Co7Ga3 [C2/m] by r²SCAN => ρ 8.93 g cm⁻³, energy relative to competing phases 4 meV per atom, atomisation energy per atom 4.27 eV/atom, N(EF) 0.48 per eV per atom
SrAg4Cd [P-6m2] by PBEsol => ρ 8.13 g cm⁻³, energy relative to competing phases 6 meV per atom, N(EF) 0.42 per eV per atom
ScNb2B6 [P6/mmm] by r²SCAN => ρ 5.79 g cm⁻³, energy relative to competing phases 19 meV per atom, atomisation energy per atom 6.89 eV/atom, N(EF) 0.21 per eV per atom
PbCr4S8 [F-43m] by r²SCAN => ρ 4.17 g cm⁻³, energy relative to competing phases 73 meV per atom, atomisation energy per atom 3.93 eV/atom, N(EF) 0.33 per eV per atom